Simulation summary

wurtzite InN (space group P63mc), H on N's site, charge +2 by HSE06 (partly with r²SCAN force constants) + T-matrix (remark: not checked against measurements; the defect's scattering is probably a little low; a charged defect's resonance can depend on the cell's size; rough, as an atom is too loosely held to be harmonic) → lowest resonance frequency in phonon scattering from the phase shifts, including broad resonances 1.5 THz